According to r2SCAN0, MgCoO2 in Pmc21 (-2.25% isotropic strain within the (001) plane) has a net spin moment of 0.00 μB per atom.